{"formula": "polar orthorhombic (Pca21) ZrO2 with Al on 3.12% of the cation sites and F on 1.56% of the anion sites", "case": "stress-free, one quasi-random Zr31AlO63F cell, single domain, axis 1 the long one and 3 along the polarization as counted from fluorite", "xc": "PBEsol", "remark": "not checked against measurements", "piezoelectric tensor component d33 [pm/V]": -2.3, "piezoelectric tensor component d31 [pm/V]": -3.3, "piezoelectric tensor component d32 [pm/V]": -3.0, "piezoelectric tensor component d15 [pm/V]": -4.1, "piezoelectric tensor component d24 [pm/V]": 9.6, "effective piezoelectric coefficient d33,f of a clamped film along c [pm/V]": -4.28}
{"formula": "wurtzite-type AlN with Sc substituting 25% of the cations in c-axis-oriented columns", "case": "fully relaxed Al36Sc12N48 supercell, single-domain", "xc": "PBEsol", "piezoelectric tensor component d33 [pm/V]": 16.1, "piezoelectric tensor component d31 [pm/V]": -6.0, "piezoelectric tensor component d15 [pm/V]": -2.9, "effective piezoelectric coefficient d33,f of a clamped film along c [pm/V]": 9.72}